DFT results

formula	theory	interfacial work of separation [J/m2]	closest atomic contact across the interface [Å]	contact potential difference [eV]
P-6m2 WC(10-10) on Fddd TiSi2(111), fit 2	r²SCAN+rVV10	3.02	1.78	0.861